Calculated properties

We ran GFN1-xTB (tight binding) on GeSi5N8 [Pm, monoclinic] (biaxially strained by -0.8% in the (010) plane) and found that its elastic strain energy is 1.791 meV/atom and its mean biaxial stress (tension positive) is -3.119 GPa.
When In4SiGe3O14 [R-3m, rhombohedral] (ε_[1-100] = -1%, uniaxial) is calculated with DFT-PBE, the elastic strain energy is 0.634 meV/atom and the stress along the uniaxial loading direction (positive for tension) is -1.918 GPa.
We ran SevenNet-0 (machine-learned potential) on TaVGe4 [Pmc21, orthorhombic] (ε_[001] = -1%, uniaxial) and found that its elastic strain energy is 0.565 meV/atom and its stress along the uniaxial loading direction (positive for tension) is -1.059 GPa.
We ran DFT-PBE on PdSr2O3 [Immm, orthorhombic] (+1.5% biaxial strain parallel to (100), zero out-of-plane strain) and found that its elastic strain energy is 5.980 meV/atom and its mean biaxial stress (tension positive) is 4.193 GPa.
When Si5C3Ge2 [I-4m2] (-0.8% biaxial strain in the (001) plane) is calculated with SevenNet-l3i5 (machine-learned potential) (remark: doubtful: it relaxed to a cell whose proportions differ from the given one's by over 8%), the elastic strain energy is 0.621 meV/atom and the mean biaxial stress (tension positive) is -0.866 GPa.
We ran SevenNet-l3i5 (machine-learned potential) on Ni4CeSi [Cmmm, orthorhombic] (+1.5% biaxial strain parallel to (001), zero out-of-plane strain) and found that its elastic strain energy is 6.193 meV/atom and its mean biaxial stress (tension positive) is 4.613 GPa.
We ran SevenNet-0 (machine-learned potential) on Al5CuMoTa [P4/mmm, tetragonal] (biaxially strained by -1% in the (001) plane) and found that its elastic strain energy is 1.918 meV/atom and its mean biaxial stress (tension positive) is -2.060 GPa.
We ran DFT-PBE on GaZnYO4 [R3m, rhombohedral] (+1.6% biaxial strain parallel to (10-10), zero out-of-plane strain) and found that its elastic strain energy is 6.795 meV/atom and its mean biaxial stress (tension positive) is 5.040 GPa.
When ZnHgSe2 [P3m1, trigonal] (+2% strain along the [0001] axis, no transverse cell relaxation) is calculated with Stillinger-Weber (force field), the elastic strain energy is 2.660 meV/atom and the stress along the uniaxial loading direction (positive for tension) is 1.701 GPa.
When MoW7 [C2/m, monoclinic] (biaxially strained by +0.5% in the (001) plane) is calculated with PET-OMAD-S (machine-learned potential), the elastic strain energy is 1.100 meV/atom and the mean biaxial stress (tension positive) is 2.243 GPa.
We ran EAM (force field) on Fe2CoNi [P4/mmm] (+1% uniaxial strain along [001]) (remark: doubtful: it relaxed to a cell whose proportions differ from the given one's by over 8%) and found that its elastic strain energy is 0.169 meV/atom and its stress along the uniaxial loading direction (positive for tension) is 0.502 GPa.
We ran EAM (force field) on AuMg3 [P63/mmc, hexagonal] (biaxially strained by +1.6% in the (0001) plane) and found that its elastic strain energy is 4.142 meV/atom and its mean biaxial stress (tension positive) is 1.753 GPa.
We ran PET-OMat-S+D3(BJ) (machine-learned potential) on NbTaP2 [Pc, monoclinic] (biaxially strained by -2% in the (001) plane) and found that its elastic strain energy is 15.56 meV/atom and its mean biaxial stress (tension positive) is -8.194 GPa.
We ran DFT-PBEsol on a sheet of W2MoS3Se3 (+2.4% uniaxial strain in its plane, at right angles to a shortest lattice vector, other dimensions held) and found that its elastic strain energy is 6.416 meV/atom and its uniaxial membrane stress (negative in compression) is 3.015 N/m.
When zinc-blende carborundum (+2.4% strain along the [001] axis, no transverse cell relaxation) is calculated with PET-OMat-S (machine-learned potential), the elastic strain energy is 7.116 meV/atom and the stress along the uniaxial loading direction (positive for tension) is 8.993 GPa.
When anatase-type zirconium(IV) oxide (-3% biaxial strain parallel to (110), zero out-of-plane strain) is calculated with rigid-ion Morse (force field), the elastic strain energy is 34.96 meV/atom and the mean biaxial stress (tension positive) is -13.95 GPa.
We ran PET-OMat-S (machine-learned potential) on trigonal tellurium [P3121, trigonal] (biaxially strained by -1% in the (0001) plane) and found that its elastic strain energy is 0.759 meV/atom and its mean biaxial stress (tension positive) is -0.324 GPa.
We ran MACE-MPA-0 (machine-learned potential) on ZrWSn2Se4S4 [C2/m] (+0.75% biaxial strain in the (100) plane) and found that its elastic strain energy is 0.625 meV/atom and its mean biaxial stress (tension positive) is 0.523 GPa.
When MoZrTi2Si4 [Pm, monoclinic] (ε_[001] = -2%, uniaxial) is calculated with DFT-PBE, the elastic strain energy is 3.205 meV/atom.
When Ti4HfC2N3 [R3m, rhombohedral] (+1% biaxial strain parallel to (0001), zero out-of-plane strain) is calculated with PET-OMat-S (machine-learned potential), the elastic strain energy is 3.893 meV/atom and the mean biaxial stress (tension positive) is 5.921 GPa.
When Al2AsSb [P-4m2, tetragonal] (ε_[110] = +1%, uniaxial) is calculated with DFT-PBEsol, the elastic strain energy is 0.503 meV/atom and the stress along the uniaxial loading direction (positive for tension) is 0.634 GPa.
When NiCo2RuSi8 [P2/m, monoclinic] (biaxially strained by +1% in the (001) plane) is calculated with DFT-PBEsol, the elastic strain energy is 2.157 meV/atom and the mean biaxial stress (tension positive) is 2.872 GPa.
We ran DFT-PBEsol on SnZn4SiO8 [F-43m, cubic] (+1.2% shear, axes [110] and [001]) and found that its elastic strain energy is 0.301 meV/atom and its shearing stress (τ) is 0.778 GPa.
When Ba3ZrTi2O9 [P4/mmm] (+1% biaxial strain in the (001) plane) is calculated with DFT-PBEsol, the elastic strain energy is 2.614 meV/atom and the mean biaxial stress (tension positive) is 3.369 GPa.